Calculated properties

gas-phase reaction BHF2 → BHF + F; PBE0-D3(BJ); B-F bond length to the leaving ligand in the reactant: 1.313 Å; Wiberg-Mayer bond order to the leaving group (total): 1.01; relaxed force constant of the cleaved bond, before cleavage: 703 N/m; total Bader charge of the departing ligand in the reactant complex: -0.83 e; ΔE_elec for dissociation into unrelaxed fragments: 716 kJ mol⁻¹